Computed values

| Formula | Case | Method | min. signed Hirshfeld charge on one CH2 unit [e] | Hirshfeld charge of the most positive CH2 group [e] | Hirshfeld charge of the CH group [e] | Hirshfeld charge of the CH3 group [e] |
|---|---|---|---|---|---|---|
| gaseous 1-C6H12 | name: 1-hexene | ωB97X-D3(BJ) | -0.02 | 0.02 | 0.00 | 0.00 |